Computed values

(101) surface of α-cristobalite SiO2 with 4.9 fluorine atoms per square nanometer, etch step (*O)3SiF + HF(g) + H2O(g) → (*O)2SiF2 + *OH + H2O(g) (HF breaking the Si-O back bond, with H2O as the proton's relay), computational cell spanning 1.63 nm² in the surface plane by r2SCAN+rVV10 (remark: not checked against measurements) => total adsorption energy of the two co-adsorbed reactants (negative for exothermic adsorption) -0.98 eV, ΣE(isolated products) − ΣE(isolated reactants) 0.03 eV, reaction energy ΔE at the most favourable site found (isolated reactants to isolated products) -0.40 eV, adsorbed product complex energy with respect to the isolated reactants -0.61 eV
Ge(110) with a monolayer of H (one on each outermost Ge atom), etch step (*Ge)(*GeH)2GeH + HF(g) + H2O(g) → (*Ge)(*GeH)GeHF + *GeH2 + H2O(g) (HF breaking the Ge-Ge chain bond, with H2O as the proton's relay), computational cell spanning 1.36 nm² in the surface plane by RPBE//r2SCAN+rVV10 (remark: not checked against measurements) => total adsorption energy of the two co-adsorbed reactants (negative for exothermic adsorption) -0.27 eV, ΣE(isolated products) − ΣE(isolated reactants) 1.00 eV, adsorbed product complex energy with respect to the isolated reactants 0.96 eV, desorption energy of the gas-phase product 0.04 eV
NH2/NH-terminated β-Si3N4(0001) (6.0 NH2/nm², 6.0 NH/nm²), etch step (*N)2(*NH)SnF + HF(g) + H2O(g) → (*N)2SnF2···*NH2 + H2O(g) (HF adding across the Sn-N back bond (to *NH), with H2O as the proton's relay; Sn in place of the reacting Si atom), computational cell spanning 1.50 nm² in the surface plane by r2SCAN+rVV10 (remark: not checked against measurements) => total adsorption energy of the two co-adsorbed reactants (negative for exothermic adsorption) -1.37 eV, ΣE(isolated products) − ΣE(isolated reactants) -1.29 eV, adsorbed product complex energy with respect to the isolated reactants -1.81 eV, desorption energy of the gas-phase product 0.52 eV
Si(100)-(2×1), with one OH and one H on each dimer, and every OH on the same side of the row, etch step (*Si)2(*SiH)Si(OH) + H2O(g) + H2O(g) → (*Si)2Si(OH)2 + *SiH2 + H2O(g) (H2O breaking the Si-Si dimer bond, with a second H2O as the proton's relay), 1.18 nm² cell by r2SCAN+rVV10 (remark: not checked against measurements) => total adsorption energy of both molecules before reaction, negative if bound -1.39 eV, energy change of reaction, separated reactants to products after desorption -1.06 eV, final-state energy before desorption, relative to the separated reactants -1.40 eV, desorption energy (E_des) of the gas-phase product 0.34 eV
chlorinated rutile TiO2(110) surface with 2.6 terminal and 2.6 bridging Cl atoms per nm², etch step *TiCl + *O + HF(g) + HF(g) → *TiCl-F + *O-H + HF(g) (HF splitting its H-F bond over TiCl and O, with a second HF as the proton's relay), simulation cell with a 1.15 nm² cross-section parallel to the surface by ωB97M-V//r2SCAN+rVV10 (remark: not checked against measurements; includes the strain of a crowded layer; sensitive to the slab's thickness) => total adsorption energy of both molecules before reaction, negative if bound -1.30 eV
AlN(10-10) fully covered by NH2 on the top Al sites and H on the top N sites, one per site, reaction N-AlMe(OiPr)* + NH3 + NH3 → N-Al(NH2)(OiPr)* + CH4 + NH3 (co-reactant's ligand exchange; following N-H* + AlMe2(OiPr) → N-AlMe(OiPr)* + CH4; the grafted Al is bonded to one N and one NH2 of the surface), cell cross-section 0.93 nm² parallel to the surface by HSE06-D3(BJ)//r2SCAN+rVV10 (remark: not checked against measurements) => E_coads of both molecules before reaction, negative = bound -0.91 eV, energy change on going from the separated reactants to the separated products -0.15 eV, reaction energy ΔE, separated reactants → separated products, at the most favorable site found -1.05 eV, product-complex energy relative to the separated reactants (products adsorbed, not yet desorbed) -0.86 eV, E_des (both gaseous products together) 0.71 eV
Si0.5Ge0.5(100)-(2×1), with one H on each dimer atom, etch step (*Ge)2(*GeH)Si(OH) + H2O(g) + H2O(g) → (*Ge)2Si(OH)2 + *GeH2 + H2O(g) (H2O breaking the Si-Ge dimer bond, with a second H2O as the proton's relay), at the Si that starts bonded to O at 1.66, Ge at 2.39, Ge at 2.39 and Ge at 2.46 Å, whose 2.46 Å bond breaks, 1.22 nm² cell by rev-vdW-DF2//r2SCAN+rVV10 (remark: not checked against measurements; one random arrangement of the alloy) => total adsorption energy of the two co-adsorbed reactants (negative for exothermic adsorption) -0.85 eV, ΣE(isolated products) − ΣE(isolated reactants) -0.84 eV, reaction energy ΔE at the most favourable site found (isolated reactants to isolated products) -0.90 eV, adsorbed product complex energy with respect to the isolated reactants -1.03 eV, desorption energy of the gas-phase product 0.19 eV